Calculated properties

compound  space group  case  theory  thermoelectric power for 10²¹ holes/cm³ at 600 K assuming a relaxation time inversely proportional to the density of states [uV/K]
CsMgBr3  Pm-3m  temperature: 600, bands: hse06, doping: 21  Boltzmann transport with scattering in proportion to the density of states (r²SCAN's bands fitted to HSE06's, with spin-orbit coupling)  93
CsRbCd<sub>2</sub>Br<sub>6</sub>  R32  temperature: 600, bands: hse06, doping: 21  Boltzmann transport with scattering in proportion to the density of states (r²SCAN's bands fitted to HSE06's, with spin-orbit coupling)  89